TiMoC2 (R3m) was studied in r2SCAN meta-GGA, where its unsigned quadrupole coupling constant (QCC) of Mo equals 3.89 MHz and its maximum molybdenum nuclear quadrupole resonance (NQR) frequency equals 1.17 MHz.
Within r²SCAN+U, BaMoOF4 (Pbcm) is found to have an effective mass of electrons of 3.50 mₑ.
GeN4H10F6 (P21/c) was studied in r²SCAN+rVV10, where its Bader partial charge averaged over Ge sites equals 2.78 e, its Bader partial charge averaged over N sites equals -0.76 e, its Bader partial charge averaged over H sites equals 0.48 e and its Bader partial charge averaged over F sites equals -0.76 e.
Na6ZnCl8 (Fm-3m) was studied in r²SCAN shifted to the HSE06 gap, where its energy at which direct absorption first reaches 10 per micrometre equals 6.82 eV, its coefficient of direct absorption for 589 nm light equals 0.00 per μm and its ideal solar cell efficiency for a 0.5 μm thick absorber with direct absorption only equals 0.0 %.